First-principles data

* HInO3Se (space group P-1, triclinic), on the lattice of InSeO3F: PBEsol directionally averaged hole effective mass (harmonic mean) 1.494 m0
* Cs$_2$CdSbH (space group P2$_1$/m), cell parameters taken from Cs$_2$CdAsH: PBEsol directionally averaged hole effective mass (harmonic mean) 0.323 m0, median photon energy of the optical transitions 3.438 eV
* Cd$_2$Sn$_2$S$_3$Te (space group Cm), cell parameters taken from Pb$_2$Sn$_2$S$_3$Te: PBEsol directionally averaged hole effective mass (harmonic mean) 0.301 m0, median photon energy of the optical transitions 2.504 eV
* Na$_2$ZnSiSe$_4$ (space group I-4), 6 GPa: MS2 directionally averaged hole effective mass (harmonic mean) 0.520 m0